{"compound": "FeVO4", "space_group": "Cmcm", "experiment": "FeVO4 (P-1): formation enthalpy = -277.72 kcal/mol (298 K)", "method": "HSE06", "formation energy [eV/atom]": -2.12}
{"compound": "Ti8RuCu2Te", "space_group": "P-1, triclinic", "method": "HSE06+D3", "formation energy [eV/atom]": -0.34}